formula, symmetry, method, result
MgGa2HfO6, R3, r2SCAN shifted to the HSE06 gap, refractive index at long wavelengths 1.93; electronic permittivity 3.71; refractive index at 589 nm 1.96; birefringence at long wavelengths 0.038; birefringence at 589 nm 0.040; Abbe number 48
C4H4N8O2, P21/c, r2SCAN+rVV10 shifted to the HSE06 gap, refractive index at long wavelengths 1.84; electronic permittivity 3.38; refractive index at 589 nm 1.92; birefringence at long wavelengths 0.651; birefringence at 589 nm 0.801; Abbe number 10
PbZn(SO4)2, R-3, r2SCAN shifted to the HSE06 gap+SOC, refractive index at long wavelengths 1.83; electronic permittivity 3.37; refractive index at 589 nm 1.86; birefringence at long wavelengths 0.033; birefringence at 589 nm 0.036; Abbe number 44
Sr3SbI3, Pm-3m, r2SCAN+rVV10 shifted to the HSE06 gap, refractive index at long wavelengths 2.24; electronic permittivity 5.00; refractive index at 589 nm 2.62; onset of direct absorption at 1 per μm 1.93 eV; computed onset above band gap 0.01 eV; onset of direct absorption at 10 per μm 2.44 eV